Calculated properties

amorphous form of InGaZnO<sub>4</sub>, Ga atom (neighbours O at 1.77, 1.79 and 1.88 Å; nearest metal Zn at 2.94 Å; 1.78 Å from the defect) at an O vacancy (charge +1; the missing O was bonded to 2 Ga and 1 Zn; nearest metals Ga at 1.8 Å, Ga at 1.8 Å, Zn at 2.4 Å, Ga at 3.9 Å and In at 3.9 Å); LAK on r²SCAN geometries (remark: a learned potential made the glass; this form is never the stable one in HSE06); integrated s spin density within the atom's PAW sphere: 0.030 electrons; p component of the local spin magnetization in the PAW sphere: 0.064 electrons; d-projected spin population within the atomic PAW sphere: 0.013 electrons